At the LAK on r2SCAN geometries level, an H atom (neighbours Ga at 1.62 Å (which has 4 O), Zn at 2.02 Å (4 O); nearest O at 2.44 and 2.46 Å) at interstitial H (charge -1; as H on metal; nearest metals Ga at 1.6 Å, Zn at 2.0 Å, Ga at 2.6 Å, Zn at 3.1 Å and In at 3.2 Å) in a-InGaZnO<sub>4</sub> (low density, 5.53 g/cc) (remark: such values missed their lab check, which had only other elements; a learned potential made the glass; usually not the lowest form at this charge) shows a C_Q (e²qQ/h) of ²H of 0.057 MHz and an electric field gradient asymmetry parameter of 0.46.
According to r2SCAN ΔSCF on r2SCAN+rVV10 geometries, a surface Si atom (bonded to 3 O, and to C of the adsorbate; 3.5 Å below the adsorbate-free surface's top heavy atom) beside reacted AlEt3 (split into C4H10Al (on O) and C2H5 (on Si)) on amorphous SiO<sub>2</sub> bearing 4.1 OH groups per square nanometer (adsorbate coverage of 0.69 per nm²) (remark: its lab check passed, but had no case like this; one small patch, and a learned potential made the glass; the surface is metastable, as it has a lower form; other products may be lower) has a Si 2p3/2 core-electron binding energy (CEBE) from the adsorbate-free substrate's vacuum level on a scale anchored to one measured line of 107.99 eV, a XPS chemical shift of Si 2p3/2 from the substrate component of -0.87 eV, an initial-state contribution to the Si 2p3/2 core-level shift relative to the substrate peak of -0.63 eV and a final-state contribution to the Si 2p3/2 core-level shift relative to the substrate peak of -0.24 eV.